- Ga2Al2As3P (space group Cmm2): DFT-PBEsol (remark: without LO-TO splitting) ω_max(Γ) 403 cm-1
- Mg2CdZnSe4 (space group I-42m): hybrid DFT (HSE06) (remark: without LO-TO splitting) ω_max(Γ) 291 cm-1